- orthorhombic Na<sub>4</sub>Ag<sub>2</sub>SbBi (Amm2), neutral antisite bismuth on the sodium sublattice (site 2 of 2), 32-site supercell, all Δμ = 0 relative to the elemental phases: PET-OMat-S (machine-learned potential) formation energy 1.3 eV
- tetragonal TiNb<sub>2</sub>Sn intermetallic (P4<sub>2</sub>/mmc), neutral tin-site vacancy, 32-site supercell, all Δμ = 0 relative to the elemental phases: MS1 (remark: doubtful: it includes the strain energy of another functional's geometry) formation energy 4.6 eV
- trigonal Pt<sub>2</sub>SSe<sub>3</sub> (P3m1), neutral hydrogen in an interstitial position, 24-site supercell, all Δμ = 0 relative to the elemental phases: optB88-vdW (remark: doubtful: it includes the strain energy of another functional's geometry) formation energy 0.9 eV
- tetragonal Hf<sub>2</sub>MnRh intermetallic (P4/mmm), neutral antisite manganese on the rhodium sublattice, 32-site supercell, all Δμ = 0 relative to the elemental phases: HSE06 (remark: doubtful: it includes the strain energy of another functional's geometry) formation energy 3.5 eV
- Mg4Rh3Ni (R-3m), neutral Rh vacancy (8-fold site), 32-atom cell, from the pure elements: HSE06 (remark: doubtful: it includes the strain energy of another functional's geometry) formation energy 1.3 eV
- tetragonal Ca<sub>8</sub>As<sub>5</sub>S (I-4), neutral arsenic-site vacancy (site 1 of 2), 28-site supercell, all Δμ = 0 relative to the elemental phases: PBEsol formation energy 1.4 eV
- orthorhombic La<sub>2</sub>Rh<sub>2</sub>Au intermetallic (Cmmm), neutral antisite gold on the rhodium sublattice, 25-site supercell, all Δμ = 0 relative to the elemental phases: PET-OMAD-S (machine-learned potential) formation energy -0.5 eV
- tetragonal Mo<sub>5</sub>RuAl<sub>2</sub> intermetallic (P-4m2), neutral antisite aluminum on the ruthenium sublattice, 32-site supercell, all Δμ = 0 relative to the elemental phases: PET-MAD-S 1.6 (machine-learned potential) formation energy 0.5 eV
- VW2CN2 (P-6m2), neutral V vacancy, 24-atom cell, from the pure elements: r2SCAN+rVV10 (remark: doubtful: it includes the strain energy of another functional's geometry) formation energy 3.0 eV
- Ru2Co3Al5 (P4/mmm), neutral Ru-on-Co antisite (14-fold site), 40-atom cell, from the pure elements: r2SCAN formation energy -0.5 eV
- monoclinic TiVW<sub>4</sub>N<sub>6</sub> (titanium vanadium tungsten nitride) (Pm), neutral tungsten-site vacancy (site 2 of 4), 24-site supercell, all Δμ = 0 relative to the elemental phases: PET-OMat-S (machine-learned potential) formation energy -0.8 eV
- tetragonal HfTiRh<sub>6</sub> intermetallic (P4/mmm), neutral antisite titanium on the hafnium sublattice, 32-site supercell, all Δμ = 0 relative to the elemental phases: PBEsol formation energy 0.4 eV
- tetragonal Zr<sub>4</sub>PdAu intermetallic (P4/mmm), neutral palladium-site vacancy, 24-site supercell, all Δμ = 0 relative to the elemental phases: PET-MAD-S 1.6 (machine-learned potential) formation energy 2.3 eV
- trigonal RaAs<sub>2</sub>O<sub>6</sub> (P-31m), neutral oxygen-site vacancy, 27-site supercell, all Δμ = 0 relative to the elemental phases: r2SCAN formation energy 4.0 eV
- orthorhombic MgCdZn<sub>2</sub>O<sub>4</sub> (magnesium cadmium zinc oxide) (Pmm2), neutral magnesium-site vacancy, 32-site supercell, all Δμ = 0 relative to the elemental phases: SevenNet-l3i5 (machine-learned potential) formation energy 7.6 eV
- AgSn5 (Fmmm), neutral Sn vacancy (13-fold site), 24-atom cell, Ag-rich: PET-OMAD-S (machine-learned potential) formation energy 0.7 eV
- trigonal Hf<sub>3</sub>Co<sub>2</sub>NiSi<sub>3</sub> (hafnium cobalt nickel silicide) (P3m1), neutral silicon self-interstitial, 36-site supercell, all Δμ = 0 relative to the elemental phases: r2SCAN formation energy -1.0 eV
- monoclinic Sn<sub>6</sub>GeSi<sub>9</sub> (Cm), neutral silicon-site vacancy (site 7 of 9), 48-site supercell, all Δμ = 0 relative to the elemental phases: PET-OMat-S (machine-learned potential) (remark: doubtful: a label or description may not fit the structure that was computed) formation energy -0.5 eV
- cubic Na<sub>10</sub>SrSn<sub>12</sub> intermetallic (I-43m), neutral antisite sodium on the tin sublattice, 46-site supercell, all Δμ = 0 relative to the elemental phases: MACE-MPA-0 (machine-learned potential) formation energy 0.5 eV
- trigonal InGa<sub>2</sub>P<sub>2</sub>As (P3m1), neutral gallium-site vacancy (site 3 of 4), 36-site supercell, all Δμ = 0 relative to the elemental phases: r2SCAN+SOC (remark: doubtful) formation energy 3.9 eV
- monoclinic Tl<sub>2</sub>PbHfSe<sub>4</sub> (thallium lead hafnium selenide) (C2/c), neutral hafnium-site vacancy, 32-site supercell, all Δμ = 0 relative to the elemental phases: optB88-vdW (remark: doubtful: it includes the strain energy of another functional's geometry) formation energy 6.8 eV
- monoclinic Sc<sub>3</sub>Ni<sub>7</sub>B<sub>2</sub> (scandium nickel boride) (C2/m), neutral nickel-site vacancy (12-fold site), 36-site supercell, all Δμ = 0 relative to the elemental phases: PBEsol formation energy 2.5 eV
- Sr3CaZn2 (P4/mmm), neutral N interstitial, 24-atom cell, from the pure elements: BLYP (remark: doubtful: it includes the strain energy of another functional's geometry) formation energy -2.7 eV
- orthorhombic CdSn<sub>7</sub>O<sub>8</sub> (cadmium tin oxide) (Amm2), neutral tin-site vacancy (site 5 of 5), 32-site supercell, all Δμ = 0 relative to the elemental phases: optB88-vdW (remark: doubtful: it includes the strain energy of another functional's geometry) formation energy 3.8 eV
- Li2SnI4 (P-1), neutral I vacancy (5-fold site), 35-atom cell, from the pure elements: HSE06 (remark: doubtful: it includes the strain energy of another functional's geometry) formation energy 2.1 eV
- trigonal Hf<sub>3</sub>Zr<sub>2</sub>S<sub>5</sub>Se<sub>5</sub> (P3m1), neutral antisite sulfur on the selenium sublattice (site 1 of 5), 45-site supercell, all Δμ = 0 relative to the elemental phases: r2SCAN+D3(BJ) formation energy -0.5 eV
- monoclinic InGaAlAs<sub>3</sub> (indium gallium aluminum arsenide) (C2), neutral antisite gallium on the arsenic sublattice (next to 2 Al, 1 Ga and 1 In), 36-site supercell, all Δμ = 0 relative to the elemental phases: MACE-MPA-0 (machine-learned potential) formation energy 1.5 eV
- tetragonal Zr<sub>2</sub>NbAu intermetallic (P4/mmm), neutral antisite gold on the niobium sublattice, 32-site supercell, all Δμ = 0 relative to the elemental phases: LDA (remark: doubtful: it includes the strain energy of another functional's geometry) formation energy -0.8 eV
- ScGeSb3Te7 (P3m1), neutral Te vacancy (site 7 of 7), 36-atom cell, from the pure elements: LDA (remark: doubtful: it includes the strain energy of another functional's geometry) formation energy 1.7 eV
- triclinic Ti<sub>5</sub>CrC<sub>2</sub>N<sub>4</sub> (P1), neutral hydrogen in an interstitial position, 24-site supercell, all Δμ = 0 relative to the elemental phases: PET-OMat-S (machine-learned potential) formation energy 1.3 eV
- rhombohedral Ag<sub>7</sub>Cu<sub>2</sub> intermetallic (R-3), neutral silver-site vacancy (next to 6 Ag and 6 Cu), 36-atom cell, Cu-rich growth conditions: PBEsol formation energy 1.2 eV
- SrMgPt2Si2 (P-3m1), neutral Mg interstitial, 54-atom cell, from the pure elements: OFR2 (remark: doubtful: it includes the strain energy of another functional's geometry) formation energy 2.1 eV